Compound & Symmetry & System & Functional & Remark & Result \\
\hline
c-boron nitride & - & Ru in an interstitial position & DD-RSH-CAM & - & d$_{NN}$(Ru–B) at q = +2 1.90 Å; d$_{NN}$(Ru–B) at q = +1 1.93 Å; d$_{NN}$(Ru–B) at q = 0 1.93 Å; d$_{NN}$(Ru–N) at q = -1 1.78 Å; d$_{NN}$(Ru–N) at q = -2 1.78 Å \\
bare amorphous HfO2 & - & reaction SiMe3(NMe2) → SiMe3* + NMe2* (dissociative adsorption), 1.19 nm² cell & r²SCAN+rVV10 & one patch of a glass that a learned potential made & theoretical thin-slab band gap with surface states for the starting surface 4.25 eV; theoretical E$_{gap}$ (thin slab, incl. surface states, products adsorbed) 2.70 eV \\
gas-phase dissociation CF2=CH⁺ → CF2C + H⁺ & - & parent molecule: 2,2-difluorovinyl radical & ωB97M-V//ωB97X-D3(BJ) & not checked against measurements; a ground state's spin is unsure & dissociation energy at 0 K 7.62 eV \\
gas-phase ion-pair formation e⁻ + CoCp(CO)(PH3) → Co(CO)(PH3)⁺ + Cp⁻ + e⁻ & - & - & ωB97M-V//ωB97X-D3(BJ) & not checked against measurements & thermochemical threshold at 0 K 7.33 eV \\
the (50-52)[1-210] symmetric tilt grain boundary in hcp Ru & - & - & PBEsol + Landauer transport & the same calculation in r2SCAN missed its lab check & RA product 0.772 fΩ m²; average probability of electron reflection 53.2 %; Landauer G/A 0.6883 ×10¹⁵ S/m² \\
VN & P-6m2 & Co on N's site, rich limits set by the pure elements or spontaneous vacancies, ignoring other compounds & optB86b-vdW on r²SCAN geometries & not checked against measurements & defect formation energy of dissolved Co, V-rich chemical potentials, bulk Co reference 4.71 eV; defect formation energy of dissolved Co, N-rich chemical potentials, bulk Co reference 7.45 eV \\
an isolated pair of neutral In and Pb atoms & - & lowest electronic state found, relative to the separate atoms & scalar-relativistic MP2 & not checked against measurements & E$_{int}$ at R = 0.9 Å 546.6 eV; E$_{int}$ at R = 1 Å 349.2 eV; E$_{int}$ at R = 1.1 Å 225.0 eV \\
non-crystalline In–Ga–Zn oxide with [In]:[Ga]:[Zn] = 2:1:1 & - & Zn atom (neighbours O at 1.87, 1.93 and 1.96 Å; nearest metal Zn at 3.13 Å; 2.93 Å from the defect) at interstitial H (charge +1; as a hydroxyl; nearest metals Zn at 2.3 Å, Ga at 2.4 Å, Zn at 2.9 Å, Zn at 3.0 Å and In at 3.0 Å) & LAK on r²SCAN geometries & such values missed their lab check; a learned potential made the glass; the structure isn't a minimum in HSE06 & ⁶⁷Zn quadrupolar coupling constant C_Q 51.4 MHz; electric field gradient asymmetry parameter 0.25 \\
4H-silicon carbide & P6$_{3}$mc & Ru in an interstitial position, polytype 4H, total charge Q = -2 & r²SCAN & - & ⟨q$_{Bader}$⟩ over 4 C atoms at 2.1 Å from the defect centre -2.53 e; ⟨q$_{Bader}$⟩ over 6 Si atoms at 2.3 Å from the defect centre 2.61 e; ⟨q$_{Bader}$⟩ over 5 C atoms at 3.6 Å from the defect centre -2.75 e; ⟨q$_{Bader}$⟩ over 3 Si atoms at 3.8 Å from the defect centre 2.78 e; Bader atomic charge at a single Si site (distance to defect centre: 3.9 Å) 2.78 e \\
gaseous PtI3 & - & name: platinum triiodide & ωB97X-D3(BJ) & - & minimum center–ligand bond length r(Pt–I) 2.445 Å; maximum centre-to-ligand Pt–I distance 2.480 Å; narrowest I–Pt–I angle 107 deg; ∠(I–Pt–I)_max 146 deg \\
gas-phase dissociation PhCN → Ph + CN & - & parent molecule: benzonitrile & CCSD(T)//ωB97X-D3(BJ) & not checked against measurements & bond dissociation energy at 0 K 5.73 eV \\
gaseous Cu(dmap)2 & - & dmap: 1-dimethylamino-2-propoxide & ωB97M-V//PBE0-D3(BJ) & - & ground-state multiplicity 2 \\